LaTa2Fe3(110) surface (space group No. 123), d_slab = 4.3 Å by PBEsol -> net magnetization 0.41 μ_B/atom
PtAg5, (10-10) film, thickness ≈ 13 Å, indexed as {11-20} in the underlying hexagonal cell by BLYP -> average DOS within approximately ±0.2 eV of the Fermi level 0.283 states/eV per atom
strontium tellurate(010) surface (space group No. 13), d_slab = 6.0 Å by HSE06 -> calculated Eg (direct) 3.938 eV
Ti3Ru4Zn (space group No. 166) by PBEsol -> formation enthalpy -0.58 eV atom⁻¹
ordered HfTe0.25Se0.75 (space group No. 5) by HSE06 -> calculated bandgap energy 0.00 eV
MoNiCu2(110) surface (space group No. 99), d_slab = 3.7 Å by PBEsol -> average DOS within approximately ±0.2 eV of the Fermi level 0.675 states/eV per atom
LaAuAs (space group No. 156) by PET-OMAD-S (machine-learned potential) -> formation enthalpy -1.01 eV atom⁻¹
CaRh4P3 (space group P4/mmm), neutral Rh vacancy, 32-atom cell by rev-vdW-DF2 -> average DOS within approximately ±0.4 eV of the Fermi level 0.403 states/eV per atom
BaPtIn2 (space group Cmcm), (110) surface, 8.4 Å film by r2SCAN -> surface energy γ 0.80 J/m²
PtPdNi3 (space group No. 12) by r2SCAN+rVV10 -> average DOS within approximately ±0.4 eV of the Fermi level 1.016 states/eV per atom, spin polarisation near the Fermi level -65.79 %, highest spin magnetic moment among all atomic sites 0.949 μB
AlB2-type YB2 (space group P6/mmm), (10-11) surface, 11.4 Å film by r2SCAN+D3(BJ) -> WF 3.19 eV
Nb6RuAu (space group Pm-3), Li substituting for Au, 1 in 4 by r2SCAN+SOC -> average DOS within approximately ±0.4 eV of the Fermi level 0.750 states/eV per atom